Calculated properties

TM predicts that orthorhombic AgPS (Pnma) (under an applied pressure of 2 GPa) has a calculated lowest direct band-gap energy E_dir of 0.357 eV.
GW (G0W0@HSE06) predicts that RbLiCuAs (P21/m) has a calculated lowest direct band-gap energy E_dir of 1.667 eV.